LDA run on monoclinic W2MoS4Se2 (Cm) finished: direction-averaged hole mass mh (harmonic mean) = 0.690 m0
PBE run on monoclinic CaGe2Sn3O6 (Cm) finished: direction-averaged hole mass mh (harmonic mean) = 1.782 m0
PBE run on Cs2PdHgI3Cl3 (Fmm2) finished: direction-averaged hole mass mh (harmonic mean) = 1.474 m0, maximum zone-centre phonon frequency ω_max of the modelled cell = 295.7 cm⁻¹
PBEsol run on monoclinic MgZnGe2O6 (Cm) (remark: doubtful) finished: direction-averaged hole mass mh (harmonic mean) = 4.059 m0
mBJ run on tetragonal Ba2TiZrO6 (P4/mmm) (remark: doubtful) finished: direction-averaged hole mass mh (harmonic mean) = 1.516 m0
LDA run on orthorhombic ordered CuCl0.5Br0.5 (Pmc21) finished: direction-averaged hole mass mh (harmonic mean) = 0.489 m0
r2SCAN run on Pt4Se3STe4, nanosheet finished: direction-averaged hole mass mh (harmonic mean) = 0.994 m0
r2SCAN run on rhombohedral Hf2CoCuGe2 (R3m) (remark: doubtful) finished: direction-averaged hole mass mh (harmonic mean) = 0.547 m0
mBJ run on ZnCdSi2O6 (Cm) (remark: doubtful) finished: direction-averaged hole mass mh (harmonic mean) = 1.313 m0
LAK run on monoclinic ordered Ti0.5Zr0.5O2 (P21/c) finished: direction-averaged hole mass mh (harmonic mean) = 2.475 m0
PBEsol run on HfSi3O8 (Immm) finished: direction-averaged hole mass mh (harmonic mean) = 1.556 m0
PBE run on monoclinic Sn2Pb6Se5Te2S (Pm) (remark: doubtful: the gap is so narrow that the bands may be inverted) finished: direction-averaged hole mass mh (harmonic mean) = 0.099 m0
PBE+D3(BJ) run on W2S3Se (Cm), sheet, 3 layers finished: direction-averaged hole mass mh (harmonic mean) = 0.899 m0
PBE run on orthorhombic Sn4SiGe3O16 (Imm2) finished: direction-averaged hole mass mh (harmonic mean) = 1.539 m0, maximum zone-centre phonon frequency ω_max of the modelled cell = 788.7 cm⁻¹
PBEsol run on monoclinic ZrSn2GeSi2N8 (Pm) (remark: doubtful) finished: direction-averaged hole mass mh (harmonic mean) = 1.284 m0
LDA run on ZnCd3TeSe3 (R3m) finished: direction-averaged hole mass mh (harmonic mean) = 0.139 m0, GH = 18.49 GPa, aggregate Young's modulus Y (VRH) = 50.07 GPa, maximum zone-centre phonon frequency ω_max of the modelled cell = 199.2 cm⁻¹, mixing enthalpy with respect to P-43m ZnCd3Te4 and P-43m ZnCd3Se4 = 12.53 meV atom⁻¹
r2SCAN run on TaAsO5 (P4/nmm) (remark: doubtful) finished: direction-averaged hole mass mh (harmonic mean) = 2.872 m0
rev-vdW-DF2 run on monoclinic Sn2Ge4Se3Te3 (Cm) (remark: doubtful: the gap is so narrow that the bands may be inverted) finished: direction-averaged hole mass mh (harmonic mean) = 0.091 m0
GLLB-SC run on ordered WSe1.5Te0.5, nanosheet finished: direction-averaged hole mass mh (harmonic mean) = 0.430 m0
LDA (VWN) run on PtS2 (P-3m1), sheet, 2 layers finished: direction-averaged hole mass mh (harmonic mean) = 0.465 m0
PBEsol+D3 run on monoclinic ordered Ge0.5Si0.5P (Cm) (remark: doubtful: the gap is so narrow that the bands may be inverted) finished: direction-averaged hole mass mh (harmonic mean) = 0.317 m0
RPBE run on triclinic Al5In3P4As4 (P1) finished: direction-averaged hole mass mh (harmonic mean) = 0.257 m0
PBEsol run on tetragonal Al4PSb2As (I-4) finished: direction-averaged hole mass mh (harmonic mean) = 0.261 m0, GH = 34.69 GPa, aggregate Young's modulus Y (VRH) = 88.40 GPa, maximum zone-centre phonon frequency ω_max of the modelled cell = 397.9 cm⁻¹, mixing enthalpy with respect to I-42m Al4PAs3 and I-42m Al4PSb3 = 4.707 meV atom⁻¹, polycrystalline Poisson's ratio ν (Hill average) = 0.274
LDA (VWN) run on 2H-WTe2 (P63/mmc) finished: direction-averaged hole mass mh (harmonic mean) = 0.478 m0